Calculated properties

an isolated neutral Zn–Pt atom pair (lowest-energy electronic state found) was studied in scalar-relativistic r2SCAN, where its energy of the next electron configuration found above the lowest at 2.2 Å separation equals 0.26 eV.

In substituting for Si at the C-core basal-plane 90° Shockley partial in CSi (space group No. 186) (4H polytype, Burgers vector 1/3⟨1-100⟩, line along ⟨11-20⟩, glide plane (0001), core structure: glide set, with the double-period reconstruction, one defect per 12.3 Å of line) was studied in HSE06 on r2SCAN geometries (remark: the same calculation in r2SCAN missed its lab check in Si), where its binding energy to the dislocation (positive = attractive) at a Fermi level 0.49 eV above the VBM equals 1.36 eV and its binding energy to the dislocation (positive = attractive) at a Fermi level 2.91 eV above the VBM equals 1.14 eV.

Within r2SCAN+rVV10, initially bare Cu(110), after adsorbing 2.8 O per nm² (0.72 nm² cell) (remark: a rebuilt layer, which a real surface needn't reach) is found to have a N_broken (back bonds, per cell) of 12.

an N dangling bond (backed by two Si) near the interface of Si2N2O on Si(001) (4.6 Å into the amorphous Si2N2O from interface 1) was studied in HISS (remark: one site in one model; one charge is only metastable; the same calculation in HSE06 missed its lab check), where its defect level (0/-1) above EV of silicon equals -0.06 eV.

The Sn–H complex (Sn_Ge–H_i) in diamond-cubic Ge (space group No. 227) (net magnetization 1 μB (q = 0), 0 μB (q = -1)) was studied in r2SCAN (remark: one charge is never the lowest (negative U); such energies were too low in their lab check), where its Eem for electron capture at q = 0 (vertical, if radiative) equals 0.25 eV, its vertical photoionisation energy for electron release from charge state -1 equals 0.40 eV and its vertical absorption energy for exciting a valence band electron to the defect at charge 0 equals 0.19 eV.

Within ωB97M-V//ωB97X-D3(BJ), the gas-phase dissociative ionization e⁻ + Rh(CO)(PMe3) → Rh(PMe3)⁺ + CO + 2 e⁻ (remark: not checked against measurements) is found to have a thermochemical threshold Eth(0 K) of 7.73 eV.

Within RPBE//rev-vdW-DF2, cleavage of hydrogen from surface-bound SiHCl2, with SiCl2 and H both staying adsorbed, on NiSi2(111) terminated by silicon (remark: not checked against measurements) is found to have a reaction energy for separately adsorbed reactants and products of 0.16 eV.

the aqueous-phase reaction with reactants H2SO4 + Mo(O)2(OH)(OMo(O)2(OH)) and products S(O)2(OH)(OMo(O)2(OH)) + Mo(O)2(OH)2 (un-ionized molecules at 1 M in pure water, without explicit solvation) was studied in ωB97M-V/C-PCM//B3LYP-D4 (remark: checked against only a few measurements), where its free energy of reaction ΔGr (T = 25 °C) equals 20.1 kJ/mol.

An In atom (bonded to 6 O; 3.51 Å from the defect) at an O vacancy (charge +2; the missing O was bonded to 1 In, 1 Ga and 2 Zn; nearest metals Zn at 2.2 Å, In at 2.5 Å, Ga at 2.7 Å, Zn at 3.0 Å and In at 3.5 Å) in amorphous InGaZnO4 (cooled at 3 K/ps) was studied in HSE06 on r2SCAN geometries (remark: such values missed their lab check, which had only other elements; a learned potential made the glass; includes a lasting rearrangement of the glass), where its nuclear quadrupole interaction constant C_Q(¹¹⁵In) equals 98 MHz.

Within HSE06 on r2SCAN geometries, an O atom (bonded to 4 In; 3.25 Å from the defect) at an O vacancy holding one H (charge +1; as H on metal; the missing O was bonded to 3 In and 1 Zn; nearest metals Zn at 1.9 Å, In at 2.1 Å, In at 2.2 Å, In at 2.4 Å and In at 3.6 Å) in amorphous indium gallium zinc oxide with an atomic ratio of In:Ga:Zn = 4:1:1 (remark: such values missed their lab check; a learned potential made the glass) is found to have a C_Q(¹⁷O) of -3.12 MHz.

(1-ethyl-1,4-cyclohexadiene)(ethylbenzene)ruthenium adsorbed on H-capped silicon (100)-(2×1) surface, one H on each atom of the dimers (1.18 nm² surface unit cell) was studied in HSE06-D3(BJ)//r2SCAN+rVV10 (remark: not checked against measurements), where its energy change on adsorption of the intact molecule (negative if bound) equals -0.78 eV.

Within PBEsol, sigma-9 (114)[1-10] symmetric tilt grain boundary in bcc W containing O (solute coverage of one atom per 0.85 nm²) (remark: the same calculation in r2SCAN missed its lab check) is found to have an E_seg at the most stable segregation site, relative to an interstitial site in bulk W (negative if bound) of -2.97 eV.